First-principles data

Calculations on Ru3Te8 (R-3) with vdW-DF3-opt2 yield a calculated highest occupied to lowest unoccupied eigenvalue gap of 0.000 eV.